compound & space group & case & method & mean outward displacement of first-shell atoms from the defect site [angstrom] & maximum displacement of a host atom from its unrelaxed position [angstrom] \\
\hline
Ga₄Al₄P₇As & P3m1 & v_Al (q = 0) (site 2 of 4), 48-atom host supercell & DFT (PBEsol) & -0.180 & 0.205 \\
Mo₄S₃Se₂Te₃ & Cm & v_Mo (q = 0) (next to 2 S, 2 Se and 2 Te), 24-atom host supercell & rev-vdW-DF2 & -0.018 & 0.422 \\
Nb₂W₂Mo & I4/mmm & Mo_Nb (q = 0), 25-atom host supercell & DFT (r2SCAN) & -0.021 & 0.023 \\
LaTeCl & Pnma & v_Cl (q = 0), 24-atom host supercell & DFT (PBEsol) & -0.027 & 0.193 \\
SiGe5N8 & Pm & neutral N vacancy (site 7 of 8), 28-atom cell & DFT (PBEsol) & 0.145 & 0.827 \\
tetragonal strontium titanium trioxide & - & v_O (q = 0) (6-fold site), 40-atom host supercell & DFT (PBEsol) & 0.141 & 0.161 \\
Bi3SbTe6 & P1 & neutral Sb-on-Te antisite (site 3 of 6), 30-atom cell & r2SCAN+D3(BJ) & -0.146 & 0.177 \\
Ga₄Se₃S & P3m1 & S_Se (q = 0) (site 2 of 3), biaxial ε∥ = +2% on (0001), 32 atoms/cell & PBE+D3(BJ) & -0.036 & 0.037 \\
Cd6S3SeTe2 & P3m1 & neutral Se-on-Te antisite (site 1 of 2), 36-atom cell & DFT-LDA & -0.134 & 0.138 \\
Hg₂SSe & P4̄m2 & v_S (q = 0), 32-atom host supercell & DFT (r2SCAN) & -0.055 & 0.820 \\
wurtzite magnesium telluride & P6₃mc & v_Te (q = 0), 36-atom host supercell & DFT (r2SCAN) & -0.350 & 0.467 \\
Ge₃Sn₂SiN₈ & R3̄m & v_N (q = 0) (next to 2 Ge, 1 Si and 1 Sn), 28-atom host supercell & DFT (PBE) & 0.020 & 0.238 \\
perovskite barium metastannate & - & v_Sn (q = 0), 35-atom host supercell & DFT (PBEsol) & 0.122 & 0.193 \\
Mg2ZrO4 & Imma & neutral Zr vacancy, 28-atom cell & DFT (PBEsol) & 0.204 & 0.254 \\
Ag2GaAlSe4 & I-4 & neutral Ag vacancy (site 2 of 2), 32-atom cell & DFT (PBEsol) & -0.196 & 0.218 \\
InGa2AlO6 & Cm & neutral O vacancy (next to 1 Ga and 2 In), 30-atom cell & DFT (PBEsol) & -0.235 & 0.376 \\
Hf₂CSn MAX phase & P6₃/mmc & v_C (q = 0), 32-atom host supercell & DFT (PBE) & 0.059 & 0.061 \\
Sc₃Zn₂InO₈ & Cm & v_O (q = 0) (site 5 of 8), 28-atom host supercell & DFT (PBEsol) & -0.072 & 0.302 \\
BaSrMgWO₆ & F4̄3m & Mg_W (q = 0), 40-atom host supercell & DFT (PBE) & 0.086 & 0.087 \\
monoclinic zirconium(IV) oxide & P2₁/c & v_Zr (q = 0), 24-atom host supercell & DFT (PBE) & 0.184 & 0.364 \\
SnSi₇ & P4̄3m & Si_Sn (q = 0), 64-atom host supercell & DFT (r2SCAN) & -0.165 & 0.165 \\
silicon(IV) oxide & P6₃22 & v_O (q = 0) (site 1 of 2), 36-atom host supercell & DFT (PBE) & -0.316 & 0.636 \\
Ga₂Al₃P₃As₂ & Cm & As_Ga (q = 0) (next to 2 As and 2 P), 30-atom host supercell & DFT (PBEsol) & 0.136 & 0.206 \\
calcium magnesium silicide & Pnma & v_Si (q = 0), 24-atom host supercell & DFT (PBEsol) & 0.033 & 0.094 \\